Simulation summary

Compound & Symmetry & Functional & Average volume per atom [Å³ per atom] \\
\hline
BeCdHg2Zn4Se4Te4 & Fmm2 & DFT (PBEsol) & 26 \\
Ga6AlInN8 & Cm & DFT (PBEsol) & 12 \\
SnSi₃ (tin silicide) & Fmm2, No. 42 & DFT (PBE) & 25 \\
Ti4Al2CN & P-3m1 & DFT (PBE) & 14 \\